Simulation summary

harmonic transition-state theory on r²SCAN+rVV10//rev-vdW-DF2 predicts that the reaction RuCp2* → Ru(cyclo[CCHCHCHCH])(Cp)* + H* on Al-terminated RuAl(100) precovered with 16.1 H per nm² (lateral cell area: 1.61 nm²) (remark: the same calculation in rev-vdW-DF2 missed its lab check on clean surfaces' barriers; the barrier may be too high, as the path starts above the reactants' lowest state; the barrier may be too low, as DFT didn't follow the whole path; may be too fast, as any rise to the separated fragments isn't counted) has a log10 of the forward rate constant in s⁻¹ (200 °C) of 6.2, a log10 of the forward rate constant in s⁻¹ (300 °C) of 7.4 and a log10 of the forward rate constant in s⁻¹ (400 °C) of 8.2.

HSE06 predicts that a Si atom (bonded to 2 O at 1.58 to 1.66 Å and 2 N at 1.72 to 1.87 Å; 2.5 Å from the defect's centre; 1.4 Å into the amorphous Si2N2O from the interface) at a Si dangling bond (backed by two N and one O) (charge +1; 3.6 Å into the amorphous Si2N2O from the interface) in a stack of Si<sub>2</sub>N<sub>2</sub>O/Si(001) interface (remark: one small model of the interface) has an intrinsic-atomic-orbital (IAO) charge of Si (ground state) of 1.67 e.